A (001)-oriented surface of monoclinic AlGaO3 (thickness t = 11.1 Å) was studied in MACE-MPA-0 (machine-learned potential), where its specific surface energy equals 1.05 J/m^2.
The (010) surface of ScIn2Cu3O6 in C2/m (9.8 Å film) was studied in r²SCAN+D3(BJ)-ATM (remark: doubtful: it includes the strain energy of another functional's geometry), where its specific surface energy equals 1.19 J/m^2.